First-principles data

LAK on r2SCAN geometries predicts that an O atom (bonded to 2 In and 1 Ga; 3.62 Å from the defect) at an O vacancy with one H 3.6 Å away (charge -1; as H on metal; the missing O was bonded to 2 In and 1 Zn; the metals nearest to the vacant site are In at 1.6 Å, In at 2.1 Å, In at 2.2 Å, Zn at 2.6 Å and Zn at 3.1 Å) in a-InGaZnO (In:Ga:Zn = 3:1:1) (remark: such values missed their lab check; a learned potential made the glass; it may ionize in a larger cell; metals trap two of the electrons, and in HSE06 such forms are almost never as stable as charge +1) has a ¹⁷O NMR quadrupolar coupling parameter C_Q of 3.94 MHz.